Computed values

TaMnCu6 (P4/mmm), on the lattice of TaMnNi6 by r2SCAN meta-GGA → magnetic moment 0.5 Bohr magnetons per atom